DFT results

When rhombohedral LiNbO<sub>3</sub> (space group R3c) (LiNbO<sub>3</sub> prototype, fully relaxed shear in the (0001)[-1100] slip system) is calculated with r2SCAN, the d(Li–O) of the most stretched bond at shear strain γ = 17.5% is 2.339 angstrom, the d(Li–O) of the most stretched bond at shear strain γ = 18.9% is 2.458 angstrom, the d(Li–O) of the most stretched bond at shear strain γ = 21% is 2.647 angstrom and the d(Li–O) of the most stretched bond at shear strain γ = 24.5% is 2.875 angstrom.